Simulation summary

mBEEF predicts that the (100) face of Ni4Pt4Fe in I4/mmm (7.8 Å thick) has a net moment of 0.90 μB/atom. PBEsol predicts that the (10-10) face of Al4Fe3Mn2 in P-3m1 (14.1 Å thick) has a net moment of 0.91 μB/atom.